| formula | symmetry | method | lowest optical phonon frequency at Γ (imaginary shown as negative) [cm^-1] |
|---|---|---|---|
| orthorhombic AgTiB | Cmcm | r²SCAN | 143.7 |